Formula  Symmetry  System  Functional  Result
intermetallic TiTaMoCo  F-43m  -  EAM (force field)  minimum optical phonon frequency ω_min at the Γ point (imaginary modes negative) 156.3 cm-1
alpha-SeO2  -  -3.6% axial strain in the [100] direction  r²SCAN+D3(BJ)  median of the optical transition energies 7.227 eV; E(ε) − E(0) 1.709 meV atom⁻¹; σ (uniaxial, tension positive) -0.865 GPa